crystal & space group & case & method & volume [Å³/atom] \\
\hline
Ag$_2$Au$_2$TeSe & Cmm2, orthorhombic & - & rVV10 & 26.6 \\
Ga2GeTe & I-42d & +3% biaxial strain in the (001) plane & DFT-PBEsol & 27.1 \\